Calculated properties

With r2SCAN+rVV10, we obtain for Ac4AuS7 (C2/m) a volume of 27.1 Å³/atom.
Calculations on Cs2PbCoBr6 (C2/m) with r2SCAN+U+rVV10 yield a volume of 35.0 Å³/atom.
Calculations on Ni5Cu7 (Cmmm) with r2SCAN meta-GGA yield a volume of 11.0 Å³/atom.
Calculations on Ti2AuSn (P4/mmm) with r2SCAN meta-GGA yield a volume of 18.0 Å³/atom.
With r2SCAN+rVV10, we obtain for C14H10ClN3Pd (C2/c) a volume of 10.4 Å³/atom.
Calculations on BiTiNbO6 (P-31c) with r2SCAN meta-GGA yield a volume of 12.9 Å³/atom.
Calculations on Ca3Ag7Ga2 (R-3m) with r2SCAN meta-GGA yield a volume of 20.9 Å³/atom.
With r2SCAN meta-GGA, we obtain for KHoP4O12 (C2/c) a volume of 12.9 Å³/atom.